Simulation summary

Task: estimate the N12-SX result for In2GaAl2P3Sb2 in C2 (remark: doubtful: it includes the strain energy of another functional's geometry).
Answer: energy of mixing from In3Al2P3Sb2 and Ga3Al2P3Sb2 in the Imm2 structure 0.702 meV/atom